zinc blende SiC, erbium atom occupying a silicon lattice site, 1 × 10²⁰ cm⁻³ neutral defects, each with 1 unpaired spin / r2SCAN + T-matrix and Boltzmann transport (remark: this method missed its lab check; leaves out scattering by the defect's spin or reorientation; may not be converged in the phonon mesh) / lattice thermal conductivity κ_L at 300 K in the mass-only approximation for defect scattering: 183 W/m-K / lattice thermal conductivity κ_L at 300 K including only the force-constant perturbation of the defect: 222 W/m-K
ZnInGaO4 (space group R3m), vanadium atom occupying a gallium lattice site, ordered host, 1×10²⁰ defects per cm³ in charge state +2, excluding free-carrier scattering / PBEsol (partly with r2SCAN force constants) + T-matrix and Boltzmann transport (remark: the same calculation in r2SCAN missed its lab check on dopants that give free carriers; the defect's scattering is probably a little low; the real, disordered material conducts heat much less well) / c-axis lattice thermal conductivity κ_L at 300 K: 15.8 W/m-K